SrLa2TiN4 (Cmcm) | r²SCAN shifted to the HSE06 gap | real part of the refractive index for E ∥ a at 589 nm 2.81 | refractive index nb at 589 nm 2.81 | real part of the refractive index for E ∥ c at 589 nm 2.86